First-principles data

IrCo2Ni [R-3m] (on the lattice of FeCo2Ni) was studied in revPBE, where its density of states N(E) averaged over approximately EF ± 0.2 eV equals 1.329 states/eV per atom, its Fermi-surface average of vF equals 2.950 10⁵ m/s, its DOS spin polarization near EF equals -33.76 % and its largest atomic spin magnetic moment equals 1.647 μ_B. Within PBE, Cd3SeTe2 [P-3m1] is found to have a density of states N(E) averaged over approximately EF ± 0.2 eV of 0.332 states/eV per atom. ε-Ag3Sn [Pmmn] (+4.5% biaxial strain in the (010) plane, other dimensions held) was studied in LDA, where its density of states N(E) averaged over approximately EF ± 0.2 eV equals 0.289 states/eV per atom. ZrTaMn [Imma] was studied in r2SCAN+rVV10, where its density of states N(E) averaged over approximately EF ± 0.2 eV equals 0.710 states/eV per atom. VBO3 [R-3c] (on the lattice of CrBO3) was studied in PBEsol, where its density of states N(E) averaged over approximately EF ± 0.2 eV equals 0.386 states/eV per atom, its DOS spin polarization near EF equals 100 % and its largest atomic spin magnetic moment equals 1.531 μ_B. A sheet of Pd2SeTe (on the lattice of Ni2SeTe) was studied in RPBE, where its density of states N(E) averaged over approximately EF ± 0.2 eV equals 0.792 states/eV per atom. Within PBEsol, IrCuAl2 [P4/mmm] (at 4 GPa) is found to have a density of states N(E) averaged over approximately EF ± 0.2 eV of 0.261 states/eV per atom and a Fermi-surface average of vF of 7.195 10⁵ m/s. ordered W0.5Mo0.5N [P-3m1] ([0001]–[1-100] shear strain: +2.25%) was studied in PBE, where its density of states N(E) averaged over approximately EF ± 0.2 eV equals 0.456 states/eV per atom, its Fermi-surface average of vF equals 7.124 10⁵ m/s, its strain energy per atom equals 4.455 meV per atom and its shear stress τ equals 6.196 GPa. Within r2SCAN, ordered TiSi0.75Ge0.25 [Fmmm] (under uniaxial strain of -2.4% in the [001] direction) is found to have a density of states N(E) averaged over approximately EF ± 0.2 eV of 0.536 states/eV per atom, a strain energy per atom of 2.030 meV per atom and a tension-positive uniaxial stress of -1.762 GPa. Within BLYP, ordered Ta0.75Nb0.25Ru [Pmmm] is found to have a density of states N(E) averaged over approximately EF ± 0.2 eV of 0.898 states/eV per atom. Within r2SCAN, face-centered cubic iridium is found to have a density of states N(E) averaged over approximately EF ± 0.2 eV of 0.882 states/eV per atom and a Fermi-surface average of vF of 8.178 10⁵ m/s. rock-salt zinc(II) selenide was studied in TPSS, where its density of states N(E) averaged over approximately EF ± 0.2 eV equals 0.233 states/eV per atom and its Fermi-surface average of vF equals 4.751 10⁵ m/s. PbAl2SnO6 [P4/mmm] (at 1.5 GPa) was studied in PBE (remark: doubtful), where its density of states N(E) averaged over approximately EF ± 0.2 eV equals 0.193 states/eV per atom. C2Cr2TiW [P4mm] (under uniaxial strain of -1.5% in the [110] direction) was studied in LDA, where its density of states N(E) averaged over approximately EF ± 0.2 eV equals 0.607 states/eV per atom. Cd2Mg2S3Te [Pmmm] was studied in LDA, where its density of states N(E) averaged over approximately EF ± 0.2 eV equals 0.096 states/eV per atom. L12 Co3Ta ((110) biaxial strain, ε = +0.75%) was studied in optB88-vdW, where its density of states N(E) averaged over approximately EF ± 0.2 eV equals 1.046 states/eV per atom, its Fermi-surface average of vF equals 2.467 10⁵ m/s, its strain energy per atom equals 1.635 meV per atom and its mean in-plane stress σ∥ (positive = tensile) equals 2.961 GPa.